DFT results

crystal; space group; system; theory; result
trigonal TaHf4Se5Te5; P3m1; -; r²SCAN+D3(BJ)-ATM; density of states within about 0.4 eV of the Fermi level 0.275 states/eV per atom
tetragonal Au3Mg5; I4/mcm; -; PBEsol; energy of formation -0.52 eV per atom
(11-20)-oriented rhombohedral GaPd2La surface; R-3m; 13.1 Å thin film; HISS; calculated band gap 0.00 eV
(10-10)-oriented trigonal CrLiRb2Br6 surface; P-3m1; 12.6 Å thin film; r²SCAN+rVV10; calculated band gap 2.18 eV